Simulation summary

SrAuZnGa in R3m | revTPSS (remark: doubtful: it includes the strain energy of another functional's geometry) | ΔHf -0.41 eV/atom
In6GaP7 in R3m, on the lattice of In6GaAs7 | r2SCAN | calculated VBM–CBM gap 0.38 eV